Computed values

rhombohedral BiCa₂HfO₆ (R3), +3% strain along [11̄00], no Poisson relaxation | DFT (r2SCAN) | calculated bandgap energy: 0.00 eV
cubic FeZn₁₂ (Im3̄) | PBEsol+DMFT | calculated bandgap energy: 0.00 eV
Ba2SnGeO6 (P4/mmm), +2.4% biaxial strain in the (001) plane | rSCAN | calculated bandgap energy: 0.33 eV
hexagonal Al₄Hf₅ (P6₃/mcm) | hybrid DFT (HSE06) | calculated bandgap energy: 0.00 eV
trigonal Cr₂S₃Se (P3m1), (0001) in-plane biaxial strain of -0.5% | PBEsol+DMFT | calculated bandgap energy: 0.23 eV
tetragonal CdCo₂In₂MgNi₂ (P4̄m2) | DFT (r2SCAN) | calculated bandgap energy: 0.00 eV
tetragonal HgPbSe₂ (P4̄m2), using the HgPbS₂ cell parameters | PBE0 | calculated bandgap energy: 1.28 eV
monoclinic Cd₂Mg₂Se₃Te (Pm) | hybrid DFT (HSE06) | calculated bandgap energy: 2.23 eV
Ta4Co7Ag (R-3m), -1% uniaxial strain along [1-100] | hybrid DFT (HSE06) | calculated bandgap energy: 0.00 eV
Sb5GaP5As (Pmm2), on the lattice of In5GaP5As | r2SCAN+D3(BJ)+SOC | calculated bandgap energy: 0.00 eV
trigonal Al₆CuNiPt₂ (P3m1), using the Pt₂NiAgAl₆ cell parameters | hybrid DFT (HSE06) | calculated bandgap energy: 0.00 eV
monoclinic I₃NaZn (C2/m) | hybrid DFT (HSE06) | calculated bandgap energy: 3.46 eV
SrGeH6 (Fm-3m) | rev-vdW-DF2 | calculated bandgap energy: 1.00 eV
tetragonal Cs₂MgSe₄Sn (I4̄2m) | hybrid DFT (HSE06) | calculated bandgap energy: 2.93 eV
rhombohedral CrMn₂O₆Zn (R3) | DFT (PBEsol) | calculated bandgap energy: 0.00 eV
Hf2WAl2Ga (C2/m), +4.5% shear strain between [001] and [010] | MS-B86bl | calculated bandgap energy: 0.00 eV
triclinic Cl₂PtS (P1̄), (100) in-plane biaxial strain of -1.2% | hybrid DFT (HSE06) | calculated bandgap energy: 2.87 eV
monoclinic As₂BIn (Cm) | revTPSS | calculated bandgap energy: 0.00 eV
hexagonal AlCo₃MoV₃ (P6̄m2) | hybrid DFT (HSE06) | calculated bandgap energy: 0.00 eV
Au5YS4 (P-1) | vdW-DF-C09 | calculated bandgap energy: 0.54 eV
orthorhombic LiMoOP (Pmma), (100) in-plane biaxial strain of +2.4% | PBEsol+DMFT | calculated bandgap energy: 0.00 eV
scheelite-type barium tungstate (I4₁/a) | hybrid DFT (HSE06) | calculated bandgap energy: 6.35 eV
rhombohedral tin carbide (R3̄m), using the GeC cell parameters | DFT (PBEsol) | calculated bandgap energy: 0.00 eV
monoclinic C₅H₁₃Cl₃N₂Mn (P2₁) | HSE06+D3 | calculated bandgap energy: 5.80 eV
RbCdInI4Br2 (C2), +0.75% biaxial strain in the (001) plane | DFT (PBEsol) | calculated bandgap energy: 1.94 eV
cubic aluminum nitride (Fm3̄m), uniaxial strain ε = -1% along [110] | HSE12 | calculated bandgap energy: 6.63 eV [experimental value: unstrained AlN (P63mc): band gap 6.02 eV]
wurtzstannite Cu₂GeHgS₄, (010) in-plane biaxial strain of +0.75% | hybrid DFT (HSE06) | calculated bandgap energy: 1.25 eV [experimental value: unstrained Cu2GeHgS4 (high-temperature orthorhombic, Pmn21): band gap 1.6 eV]
rhombohedral AgI₆MnSnTl (R3) | DSH | calculated bandgap energy: 2.83 eV
PbMgSn2S4 (Cmmm), on the lattice of PbMgSn2Se4 | LDA (VWN) | calculated bandgap energy: 0.00 eV
fergusonite lutetium tantalate (C2/c), (001)-plane biaxial strain: +1%, cell clamped out of plane | DFT (PBEsol) | calculated bandgap energy: 3.94 eV
hexagonal InPd₃Sn₂ (P6̄m2), 4 GPa | hybrid DFT (HSE06) | calculated bandgap energy: 0.00 eV
tetragonal AlMn₂Pd₃ (P4mm) | DFT (r2SCAN) | calculated bandgap energy: 0.00 eV